DFT results

Crystal, Space group, System, Theory, Remark, Result, lab value
BiSbTe3, #10, "rhenium substituting for antimony, ordered alloy", r2SCAN+rVV10 with HSE06 band edges, this method missed its lab check, highest stable charge 1 e; lowest stable charge 0.00 e, -
SnO, #129, litharge structure, r2SCAN+rVV10, -, lattice constant a 3.799 Å; lattice constant c 4.776 Å, "a = 3.8, c = 4.84 Å (tetragonal)"
MgZn7Se8, #216, "chromium substituting for zinc, ordered compound, not a random alloy, Wyckoff site 4b, 4 × Se at d_avg = 2.47 Å", r2SCAN with HSE06 band edges, this method missed its lab check on levels, zero phonon line (electron capture at charge +1) 1.65 eV; relaxation energy (electron capture at charge +1) 0.26 eV; mean phonon energy (electron capture at charge +1) 23 meV; lower bound on the Huang Rhys factor (electron capture at charge +1) 11.0; classical barrier to nonradiative capture (electron capture at charge +1) 1.88 eV; emission width at 300 K (electron capture at charge +1) 0.28 eV, -
hydroxylated α-quartz SiO2(0001) with 9.7 geminal Si–OH per nm², -, "band of the bend of OH bonded to Si (the higher in wavenumber of 2 such; one mode per cell) at the reacting site after the step O-H* + SiMe3(NMe2) → O-SiMe3* + HNMe2, cell covering 1.4 square nanometres", GGA-PBEsol, such values missed their lab check in r2SCAN+rVV10; the product may have lower forms, harmonic wavenumber 1098 cm-1, -